DFT results

- bare Ru(0001) surface, reaction C8H18O3P* + H2O → OctPO3H2 + OH* at a full inhibitor layer of octylphosphonic acid (bound by OctPO3H2 → PC8H18O3* + ½ H2; 5.7 per nm²), 1.57 nm² surface unit cell: rev-vdW-DF2//r²SCAN+rVV10 (remark: r2SCAN+rVV10 missed its lab check on layers' densities and losses; a higher saddle may lie on the way; includes a rearrangement of the surface; other bonds change too) activation energy Ea referenced to the adsorbed state 3.38 eV